Calculated properties

reaction ZrCpCl3* + H* → ZrCpCl2* + HCl* on Al-terminated D023-ZrAl3(110)
functional: rev-vdW-DF2
remark: this method puts whole depositions too far uphill
ΔEr (each adsorbed species calculated separately): 1.34 eV

CH3CH2I* decomposition to CH3CHI* + H* over Ru(0001) in the presence of coadsorbed ethylcyclopentadienyl (EtCp) at 1.9 nm⁻², supercell area of 1.59 nm²
functional: rev-vdW-DF2
remark: not checked against measurements
ΔEr (each adsorbed species calculated separately): 1.48 eV

the reaction N2H4* → NH2NH* + H* on Ir(111) precovered with 1.9 acac per nm², 1.61 nm² cell, acac: acetylacetonate
functional: rev-vdW-DF2
remark: not checked against measurements
ΔEr (each adsorbed species calculated separately): -0.08 eV

CHNH* → CH* + NH* on Al/Ru-terminated RuAl(110)
functional: rev-vdW-DF2
remark: not checked against measurements
ΔEr (each adsorbed species calculated separately): -0.55 eV

α-cristobalite SiO2(101) with 4.9 single silanols per nm², reaction O-Ta(NMe2)4* + OH → O-Ta(NMe2)3(NMeCH2)* + H2O (hydrogen abstraction by a radical; following O-H* + Ta(NMe2)5 → O-Ta(NMe2)4* + HNMe2; the grafted Ta is bonded to one O of the surface), 1.63 nm² cell
functional: RPBE//r2SCAN+rVV10
remark: not checked against measurements
ΔE_rxn (separated reactants → separated products): -1.54 eV
ΔE_rxn from separated reactants to products still adsorbed on the surface: -1.60 eV
desorption energy E_des of the gaseous product: 0.06 eV

reaction Rh(CH2CHCHCH2)(Cp)* + O* → Rh(CH2CHCHCH)(Cp)* + OH* on Rh(100)
functional: RPBE//rev-vdW-DF2
remark: this method puts whole depositions too far uphill; an adsorbate's ring lies on the surface, and has nearly left its metal
ΔEr (each adsorbed species calculated separately): -0.35 eV

surface reaction SiClF3_ads → SiClF2_ads + F_ads on CoSi2(110), Co/Si termination
functional: r2SCAN+rVV10//rev-vdW-DF2
remark: not checked against measurements
ΔEr (each adsorbed species calculated separately): -0.46 eV